Calculated properties

At the r²SCAN level, a freestanding (10-10) thin film (t = 1.61 nm) of tantalum disilicide (TaSi2) (space group P6_222, No. 180) (23-layer slab, Si-terminated on both sides, outermost Si–Si interlayer spacing 0.66 Å before relaxation) (remark: this method missed its lab check on elements' work functions) shows an electron work function of 4.45 eV.
According to PBEsol on rescaled r2SCAN geometries, a freestanding 0.56-nm-diameter nanowire oriented along the [110] direction of osmium monosilicide (OsSi) (space group Pm-3m, No. 221) (8 atoms/cell, cell formula Os4Si4) (remark: this method missed its lab check on elements' work functions) has an electron work function of 4.88 eV.
According to r2SCAN+rVV10, initially bare Rh(111), after adsorbing 5.4 N per nm² (0.75 nm² cell) (remark: r2SCAN+rVV10's magnetism here may be an artefact; this method missed its lab check on level shifts) has an E_vac − E_F of 5.80 eV and a ΔΦ relative to the unmodified surface of 0.56 eV.
According to r2SCAN+rVV10, one Sc atom on free-standing monolayer 1T-TiS2 with two S vacancies, one in each face and as close as they can be (where it lands, in a periodic sheet of 46 atoms) has a φ on the metal-atom side of 4.86 eV.
According to RPBE on rescaled r2SCAN geometries, a freestanding 1.08-nm-diameter nanowire oriented along the [100] direction of intermetallic ScAl (space group Pm-3m, No. 221) (16 atoms/cell, cell formula Al8Sc8) (remark: this method missed its lab check on elements' work functions) has an electron work function of 3.44 eV.
At the RPBE on rescaled r2SCAN geometries level, a freestanding (001) thin film (t = 3.21 nm) of titanium trialuminide (Al3Ti) (space group I4/mmm, No. 139) (D0₂₂ phase, N = 15 layers, double-sided Al termination) (remark: this method missed its lab check on elements' work functions) shows an electron work function of 4.12 eV.
At the r²SCAN level, a freestanding (110) thin film (t = 1.16 nm) of ditantalum silicide (Ta2Si) (space group I4/mcm, No. 140) (atomic layers: 11, termination: Ta on Si (both surfaces), as-cut outer layer spacing: 0.75 Å) (remark: this method missed its lab check on elements' work functions) shows an electron work function of 4.01 eV.
At the PBEsol on rescaled r2SCAN geometries level, a freestanding (111) thin film (t = 3.03 nm) of intermetallic OsAl (space group Pm-3m, No. 221) (atomic layers: 35, termination: Al on both faces) (remark: this method missed its lab check on elements' work functions) shows an electron work function of 4.78 eV.
At the PBEsol on rescaled r2SCAN geometries level, a freestanding 0.85-nm-diameter nanowire oriented along the [2-1-10] direction of intermetallic Al3Ir (space group P6_3/mmc, No. 194) (16 atoms/cell, cell formula Al12Ir4) (remark: this method missed its lab check on elements' work functions; partly reconstructed from the ideal cut) shows an electron work function of 4.07 eV.
At the r²SCAN level, a freestanding 0.96-nm-diameter nanowire oriented along the [110] direction of zirconium trialuminide (Al3Zr) (space group I4/mmm, No. 139) (D0₂₃ structure, 24 atoms per repeat unit, composition Al18Zr6) (remark: this method missed its lab check on elements' work functions; magnetic here, unlike the bulk, perhaps spuriously) shows an electron work function of 4.05 eV.
At the r²SCAN level, a freestanding 0.82-nm-diameter nanowire oriented along the [10-10] direction of niobium disilicide (NbSi2) (space group P6_222, No. 180) (30 atoms/cell, cell formula Nb10Si20) (remark: this method missed its lab check on elements' work functions; magnetic here, unlike the bulk, perhaps spuriously) shows an electron work function of 4.17 eV.
At the PBEsol on rescaled r2SCAN geometries level, a freestanding 1.46-nm-diameter nanowire oriented along the [110] direction of platinum dialuminide (PtAl2) (space group Fm-3m, No. 225) (41 atoms/cell, cell formula Al27Pt14) (remark: this method missed its lab check on elements' work functions) shows an electron work function of 4.30 eV.
At the RPBE//r2SCAN+rVV10 level, initially bare Ir(111), after adsorbing 15.7 O per nm² (0.76 nm² cell) (remark: a rebuilt layer, which a real surface needn't reach; r2SCAN+rVV10 missed its lab check on level shifts) shows an E_vac − E_F of 6.34 eV and a ΔΦ relative to the unmodified surface of 0.98 eV.
At the rev-vdW-DF2//r2SCAN+rVV10 level, O adsorbed on clean RuAl(110), coverage 4.0 nm⁻² (lateral cell area of 1.00 nm²) (remark: a rebuilt layer, which a real surface needn't reach; r2SCAN+rVV10 missed its lab check on level shifts; r2SCAN+rVV10's magnetism here may be an artefact) shows an E_vac − E_F of 4.82 eV and a ΔΦ relative to the unmodified surface of -0.11 eV.
At the r²SCAN level, a freestanding 0.93-nm-diameter nanowire oriented along the [110] direction of titanium aluminide (TiAl) (space group P4/mmm, No. 123) (4-atom-cell indexing, 12-atom axial period of stoichiometry Al6Ti6) (remark: this method missed its lab check on elements' work functions; magnetic here, unlike the bulk, perhaps spuriously) shows an electron work function of 4.09 eV.